First-principles data

| crystal | space group | theory | result |
|---|---|---|---|
| Li2(O2)Br2 | C2/m | r2SCAN+rVV10 | mean atoms-in-molecules (AIM) basin volume for Li 3.8 Å3; mean atoms-in-molecules (AIM) basin volume for Br 38.1 Å3; mean atoms-in-molecules (AIM) basin volume for O 16.2 Å3 |
| cubic SnMnRb₂Cl₆ | Fm3̄m, #225 | HSE06 | largest magnitude of the magnetisation integrated over one Mn-centred atomic sphere 4.45 μ_B |